First-principles data

* InAl3P4 (space group P-43m), hydrogen in an interstitial position, atomically ordered alloy: r2SCAN meta-GGA minimum H–P interatomic distance in charge state +1 1.41 Å, minimum H–Al interatomic distance in charge state -1 1.92 Å